DFT results

Within r²SCAN+rVV10, monoclinic Cs2Hg2I4Br2·H2O (No. 7) is found to have a calculated minimum vertical gap between the valence and conduction bands of 2.21 eV and a calculated Eg (with SOC) of 2.01 eV.